Simulation summary

Ta5Mo4Pt (110) surface (P4/mmm), 4.6 Å film by r2SCAN+SOC -> mean density of states in a window of roughly ±0.2 eV centred on E_F 1.003 states/eV per atom